Computed values

InAsTe3 in P21/m
functional: r2SCAN+rVV10
exfoliation energy: 20.1 meV/Å²
exfoliation energy without the dispersion term: 5.36 meV/Å²

Sb₂Te₂S in R3̄m
functional: r2SCAN+rVV10
exfoliation energy: 19.7 meV/Å²